First-principles data

| Formula | Case | Method | Remark | Result |
|---|---|---|---|---|
| Si(111), with one H on each top Si atom | etch step Br2(g) → Br (on a further H) + Br (on a further Si), with the surface's Si-Si and Si-H parted, which frees HBr (the first reaction of Br2 near the Si-Si back bond of (*Si)2SiBr2; once the site has reacted with 1 HBr), 1.15 nm² cell | rev-vdW-DF2//r²SCAN+rVV10 | not checked against measurements | adsorption energy before reaction (negative if bound) -0.42 eV; reaction energy (from the separated reactants to the product) -0.10 eV |
| α-cristobalite SiO2(101) with 4.9 single silanols per nm² | reaction O-SiMe2(NMe2)* + H2O → O-SiMe2(OH)* + HNMe2 (co-reactant's ligand exchange; following O-H* + SiMe2(NMe2)2 → O-SiMe2(NMe2)* + HNMe2; the grafted Si is bonded to one O of the surface), 1.63 nm² cell | HSE06-D3(BJ)//r²SCAN+rVV10 | not checked against measurements | adsorption energy before reaction (negative if bound) -0.75 eV; reaction energy (from the separated reactants to the separated products) -0.14 eV; reaction energy (from the separated reactants to the separated products, at the best site found) -0.43 eV; reaction energy (from the separated reactants to the adsorbed products, before desorption) -0.39 eV; desorption energy of the gaseous product 0.25 eV |
| Si0.5Ge0.5(100)-(2×1), with one Cl on each dimer atom | etch step (*Ge)GeCl3 + Cl(g) → *Ge• + GeCl4(g) (Cl• breaking the last Ge-Ge back bond; once the site has reacted with 2 Cl2), at a site where one Ge atom starts bonded to Cl at 2.17, Cl at 2.17, Cl at 2.18, Ge at 2.57 Å, 1.22 nm² cell | rev-vdW-DF2//r²SCAN+rVV10 | not checked against measurements; includes the strain of a crowded layer; one random arrangement of the alloy; without the halogen atom's spin-orbit coupling | adsorption energy before reaction (negative if bound) -0.47 eV; reaction energy (from the separated reactants to the separated products) -3.19 eV; reaction energy (from the separated reactants to the adsorbed products, before desorption) -3.51 eV |
| otherwise hydrogen-terminated 4H-SiC(000-1) surface with steps one bilayer high | reaction H2(g) + Cl* → H* + HCl(g) (exchange with a surface group; the two bonds swap partners) at a surface Si atom at a step's edge, a neighbouring Si bears H, 2.62 nm² cell | rev-vdW-DF2//r²SCAN+rVV10 | not checked against measurements | adsorption energy before reaction (negative if bound) -0.05 eV; reaction energy (from the separated reactants to the separated products) 0.98 eV; reaction energy (from the separated reactants to the adsorbed products, before desorption) 0.70 eV; desorption energy of the gaseous product 0.27 eV |
| Ru(0001) with an ordered (2×2) adlayer of hcp-site O at θ = 1/4 | reaction Hf(NMe2)4 → Hf(NMe2)3* + NMe2* (dissociative adsorption), 1.01 nm² cell | RPBE//r²SCAN+rVV10 | not checked against measurements | adsorption energy before reaction (negative if bound) 0.80 eV; reaction energy (from the separated reactants to the product) 0.94 eV; reaction energy (from the separated reactants to the product, at the best site found) 0.61 eV |